DFT results

In4AlAsN2Sb2 (space group Cm) was studied in HSE (remark: doubtful: it includes the strain energy of another functional's geometry), where its energy of mixing ΔE_mix (reference states: In4AlAs3Sb2 and In4AlN3Sb2, both in space group Cm) equals 67.01 meV per atom.